DFT results

Formula; Symmetry; System; Theory; Remark; Result
zircon-type HfSiO₄ (101) covered by face-centered cubic Pt (110), lattice match 2; -; -; r2SCAN+rVV10; this method failed a lab check: work of separation; work of separation W_sep 1.46 J/m²
tetragonal Nd₂O₂Te (103) covered by hexagonal Mg (101̄0); -; -; r2SCAN+rVV10; -; "shortest nearest-neighbour distance across the interface 1.99 Å; interface dipole potential step ΔV 0.685 eV"
Y₃HgTe₂; No. 71; -; r2SCAN+rVV10; -; net magnetization 0.00 μB per atom
I4/mmm OsAl2(110) on Fd-3m Ge(111); -; -; r2SCAN+rVV10; -; "work of separation W_sep 2.43 J/m²; shortest nearest-neighbour distance across the interface 2.47 Å; interface dipole potential step ΔV -0.273 eV"
cubic Co₂MnSi (110)/tetragonal ZnSnP₂ (110) Schottky contact; -; -; r2SCAN+rVV10 with HSE06 band edges; this method failed a lab check: a barrier's change between two metals on one substrate; "n-SBH 0.532 eV; p-SBH 1.19 eV"
CaEuAgSi₃; No. 69; partner: Al(001), face: (0 0 1); r2SCAN; -; "adhesion work on the Al(001) surface (r2SCAN meta-GGA) 1.45 J/m²; wetting ratio with the aluminum (001) surface calculated using the r²SCAN meta-GGA 0.674"
orthorhombic Ba₅Sb₄ (100) covered by B1 LaBi (100); -; -; r2SCAN+rVV10; -; "shortest nearest-neighbour distance across the interface 3.12 Å; interface dipole potential step ΔV -0.348 eV"
MoTe₂ monolayer/Ag (111) interface; -; -; r2SCAN+rVV10 with HSE06 band edges; this method failed a lab check: a barrier's change between two contacts, against spectra; "n-SBH 0.431 eV; p-SBH 0.945 eV"
rhombohedral MgB₉N (101̄1) covered by TiO₂ (101) (I4₁/amd); -; -; r2SCAN+rVV10; -; "work of separation W_sep 2.19 J/m²; shortest nearest-neighbour distance across the interface 1.41 Å; interface dipole potential step ΔV 0.721 eV"
MgZnS₂; No. 122; -; HSE06; -; theoretical bandgap 3.94 eV
B3 BeTe (110) covered by face-centered cubic Pt (110); -; -; r2SCAN+rVV10; -; "shortest nearest-neighbour distance across the interface 2.31 Å; interface dipole potential step ΔV 0.536 eV"
film of tetragonal BaTiO₃ (110) on monoclinic AlGa₃N₄ (010) [wurtzite (11-20)]; -; -; r2SCAN+rVV10 with HSE06 band edges; -; "valence band offset Ev(BaTiO₃) − Ev(AlGa₃N₄) -2.00 eV; conduction band offset Ec(BaTiO₃) − Ec(AlGa₃N₄) -2.45 eV"
Im-3m Ir3Ge7(100) on I41/amd Mg2NF(001); -; -; r2SCAN+rVV10 with HSE06 band edges; this method failed a lab check: a barrier's change between two metals on one substrate; "n-SBH 1.90 eV; p-SBH 1.77 eV"
Mo₂Ni₆P₃; No. 59; -; r2SCAN; -; net magnetization 0.00 μB per atom
film of cubic perovskite KMgH₃ (110) on cubic BaSnO₃ (110), lattice match 2; -; -; r2SCAN+rVV10 with HSE06 band edges; -; "valence band offset Ev(KMgH₃) − Ev(BaSnO₃) 1.11 eV; conduction band offset Ec(KMgH₃) − Ec(BaSnO₃) 2.14 eV"
P63/mmc PtSn(10-10) on P63/mmc AgAlO2(10-10); -; -; r2SCAN+rVV10; this method failed a lab check: work of separation; work of separation W_sep 0.958 J/m²
La/InP (110) interface; -; -; r2SCAN with HSE06 band edges; "this method failed a lab check: a barrier's change between two contacts on one III–V crystal; this method failed a lab check: a barrier's change between two nitrides or other such compounds on Si or Ge"; "n-SBH 0.209 eV; p-SBH 1.13 eV"
Pt (001) on La₂SiO₅ (100) (X1 oxyorthosilicate structure); -; -; r2SCAN+rVV10 with HSE06 band edges; -; n-SBH 3.71 eV
PtTe₂ monolayer/NiAl (110) interface; -; -; r2SCAN+rVV10 with HSE06 band edges; this method failed a lab check: a barrier's change between two contacts, against spectra; "n-SBH 0.855 eV; p-SBH -0.204 eV"
trigonal Co₂AlSi₂ (0001) covered by cubic Fe (111); -; -; r2SCAN+rVV10; -; "work of separation W_sep 5.59 J/m²; shortest nearest-neighbour distance across the interface 2.37 Å; Φ(Fe) − Φ(Co₂AlSi₂) -1.25 eV"
orthorhombic CaCl₂ (110) covered by trigonal CaMg₂Sb₂ (0001); -; -; r2SCAN+rVV10; -; "work of separation W_sep 0.334 J/m²; shortest nearest-neighbour distance across the interface 2.52 Å; interface dipole potential step ΔV -0.230 eV"
cubic MnSe (100) covered by face-centered cubic Au (111); -; -; r2SCAN+rVV10; this method failed a lab check: work of separation; work of separation W_sep 1.01 J/m²
tetragonal CuBSe₂ (110) covered by face-centered cubic Au (100); -; -; r2SCAN+rVV10; -; "shortest nearest-neighbour distance across the interface 2.12 Å; interface dipole potential step ΔV 0.479 eV"
R-3m MgCN2(01-12) on P63mc ZnO(10-10); -; -; r2SCAN+rVV10 with HSE06 band edges; -; "valence band offset Ev(MgCN₂) − Ev(ZnO) 0.492 eV; conduction band offset Ec(MgCN₂) − Ec(ZnO) 3.00 eV"
cubic CaO (100) covered by cubic antiperovskite Ca₃PN (100); -; -; r2SCAN+rVV10; -; "work of separation W_sep 0.903 J/m²; shortest nearest-neighbour distance across the interface 2.31 Å; interface dipole potential step ΔV 0.619 eV"
monoclinic Nb₂Se₃ (101̄)/cubic NaF (100) Schottky contact; -; -; r2SCAN+rVV10 with HSE06 band edges; this method failed a lab check: a barrier's change between two metals on one substrate; "n-SBH 4.23 eV; p-SBH 4.61 eV"
Ni (111) on BaF₂ (111) (fluorite structure); -; -; r2SCAN+rVV10; -; interfacial distance 2.22 Å
orthorhombic BaB₂Se₆ (001) covered by face-centered cubic Pb (100); -; -; r2SCAN+rVV10; this method failed a lab check: work of separation; work of separation W_sep 0.345 J/m²
cubic HfN (100)/high-temperature BaSiO₃ (001) Schottky contact; -; -; r2SCAN+rVV10 with HSE06 band edges; this method failed a lab check: a barrier's change between two metals on one substrate; "n-SBH 0.417 eV; p-SBH 6.04 eV"
Pnma Sb2S3(100) on Pnma YCrO3(001); -; -; r2SCAN+rVV10; -; "work of separation W_sep 0.776 J/m²; shortest nearest-neighbour distance across the interface 2.19 Å; interface dipole potential step ΔV 0.0837 eV"
Pt2Ge on AlGaAs2(001); -; -; r2SCAN with HSE06 band edges; "this method failed a lab check: a barrier's change between two contacts on one III–V crystal; this method failed a lab check: a barrier's change between two nitrides or other such compounds on Si or Ge"; "n-SBH 0.945 eV; p-SBH 0.794 eV"
B2 SmRh (111)/monoclinic Ta₂O₅ (100) Schottky contact; -; -; r2SCAN+rVV10 with HSE06 band edges; "this method failed a lab check: a barrier's change between two metals on one substrate; 4f levels left out"; "n-SBH 0.637 eV; p-SBH 4.05 eV"